Simulation summary

scalar-relativistic Hartree-Fock gives an isolated pair of neutral Na and As atoms (lowest electronic state found, head-on collision, by centre-of-mass energy) (remark: not checked against measurements) a r_min at 1000 eV of 0.4491 angstrom and a r_min at 3000 eV of 0.296 angstrom. PBEsol on HSE06 geometries gives a Ge–H defect pair (Ge_Al–H_i) in corundum (aluminium oxide) (charge -1, spin 1/2, about C3 symmetry, nucleus: H with 1 Ge at 1.48 Å and 1 Al at 1.84 Å, part of the defect, 1.48 Å from the atom with the most spin) a ¹H isotropic hyperfine coupling constant of 151 MHz, an axial component b of the ¹H hyperfine tensor (with A∥ = a + 2b) of 2.93 MHz and a ∫(ρ↑ − ρ↓) dV over the atom's Voronoi cell of 0.070 electrons. r2SCAN with spin–orbit coupling + Boltzmann transport with a constant mean free path gives filled beta-Mn-type Ni2Mo3N (geometry optimized at the r²SCAN level) (remark: the same calculation in r2SCAN missed its lab check; may not be converged) an apparent charge-carrier density from the modulus of the mean Hall constant at 295 K of 2.47 ×10²² cm⁻³ and a 295 K Hall mobility per nm of MFP of 0.612 cm2/V·s. ωB97M-V//ωB97X-D3(BJ) gives gaseous RhOCl2 (name: dichlorooxorhodium) a Rh 4d character of the excess-electron orbital in the relaxed anion of 48 %, a Cl 3p character of the excess-electron orbital in the relaxed anion of 27 %, an O 2p character of the excess-electron orbital in the relaxed anion of 23 % and a r.m.s. radius of the attached electron's orbital in the geometry-optimised anion of 1.7 angstrom.